When gaseous OBr2 (name: oxygen dibromide) is calculated with ωB97X-D3(BJ), the zero-point energy is 0.093 eV.